DFT results

Rb₂Mn₃O₄ in C2/c
functional: r2SCAN meta-GGA
formation energy: -1.75 eV/atom

PtAs in P3̄m1
functional: r2SCAN meta-GGA
formation energy: -0.40 eV/atom

LaPd4Sn12 in Im-3
functional: DFT (PBEsol)
formation energy: -0.41 eV/atom

KAgZrTe₃ in Cmcm
functional: r2SCAN+rVV10
formation energy: -0.91 eV/atom

Li2MgGeO4 in Pmn21
functional: r2SCAN meta-GGA
formation energy: -2.36 eV/atom

2H-CdI₂ in P3̄m1
functional: r2SCAN+rVV10
formation energy: -0.71 eV/atom
expt.: formation enthalpy -48 kcal/mol (CdI2 type, 298 K)

Sc₄Se₃S₂ in C2/m
functional: r2SCAN meta-GGA
formation energy: -2.02 eV/atom

Zn₂As₂O₇ in C2/c
functional: r2SCAN+rVV10
formation energy: -1.52 eV/atom